Calculated properties

YGe2NbO8 in I-4, neutral niobium self-interstitial, 24-atom host supercell
functional: PBEsol
largest host-atom relaxation distance: 2.290 Å